Calculations on CHf₂N₂Zr (P3m1, trigonal) (+3% uniaxial strain along [11-20], other dimensions held) with DFT-PBEsol yield a calculated Eg of 0.0 eV.
Calculations on Mg₂S₃Te₂Zn₃ (R3m, rhombohedral) (-1% uniaxial strain along [1-100]) with CAM-B3LYP (remark: doubtful: the k-mesh, or the interpolation on it, may be too coarse) yield a calculated Eg of 4.9 eV.
With N12-SX, we obtain for CaMg₂Se₃ (Immm, orthorhombic) (on the lattice of CaMg2S3) a calculated Eg of 3.2 eV.
Calculations on AlMoNb₂ (Ama2, orthorhombic) (on the lattice of W2MoAl) with r²SCAN+SOC yield a calculated Eg of 0.0 eV.
Calculations on orthorhombic zinc tin nitride (Pna2₁, orthorhombic) with DD-RSH-CAM yield a calculated Eg of 1.6 eV.
Calculations on AlRhTaZn (F4̄3m, cubic) with optB88-vdW yield a calculated Eg of 0.0 eV.
Calculations on Ga₃Mg₂SiY₆ (I4mm, tetragonal) (-0.8% biaxial strain in the (001) plane) with DFT-r2SCAN yield a calculated Eg of 0.0 eV.
With AM05, we obtain for BaSb2Al2O7 (R32) a calculated Eg of 3.4 eV.
With DFT (LDA), we obtain for AlAs₂B (P4̄m2, tetragonal) a calculated Eg of 0.5 eV.
Calculations on HgRb₂Te (Fm3̄m, cubic) with DD-PBE0 yield a calculated Eg of 2.7 eV.
Calculations on CaAg4P2 (Cmmm) (-1.6% biaxial strain in the (001) plane) with vdW-DF-C09 yield a calculated Eg of 0.0 eV.
With DFT-r2SCAN, we obtain for SrSnF6 (P312) (+1.8% shear strain between [11-20] and [1-100]) a calculated Eg of 6.6 eV.
With DD-PBE0, we obtain for BaCaAsF (P4/nmm) a calculated Eg of 2.6 eV.
With SCAN, we obtain for In₂STe₂ (I4₁md, tetragonal) a calculated Eg of 1.3 eV.
Calculations on TiSnS4 (P-3m1) with SOGGA11-X yield a calculated Eg of 2.9 eV.
With DFT-r2SCAN, we obtain for BaMgSe₂ (Cmcm, orthorhombic) a calculated Eg of 2.4 eV.
Calculations on GePt₄Si₃ (Pm, monoclinic) (-3% uniaxial strain along [001]) with DFT-PBEsol yield a calculated Eg of 0.0 eV.
Calculations on AlO₄W (C2/m, monoclinic) (+1% biaxial strain in the (010) plane) with DD-r²SCANH yield a calculated Eg of 2.8 eV.
With vdW-DF2, we obtain for AgAuCuSbSe₄ (I4̄, tetragonal) a calculated Eg of 0.0 eV.
Calculations on CSi₄ (I4̄m2, tetragonal) with DFT-PBEsol yield a calculated Eg of 0.0 eV. Measurements on Si0.8C0.2 (alloy, amorphous) find a band gap of 2.0 eV (film, plasma-deposited from SiH4 and C2H4).
Calculations on silver indium telluride (I4̄2m, tetragonal) (+1% biaxial strain in the (110) plane, other dimensions held) with evGW0@r²SCAN yield a calculated Eg of 1.9 eV. In the lab, unstrained AgInTe2 (I-42d) shows a band gap of 1.0 eV (approximate).
Calculations on CoNiZnZr (F4̄3m, cubic) (+1% uniaxial strain along [111], other dimensions held) with DFT-HSE06 yield a calculated Eg of 0.0 eV.
Calculations on Hf₂KO₆Sr (P4/mmm, tetragonal) with DFT-HSE06 yield a calculated Eg of 0.0 eV.
With HSE12s, we obtain for AgHf (P2₁/m, monoclinic) a calculated Eg of 0.0 eV.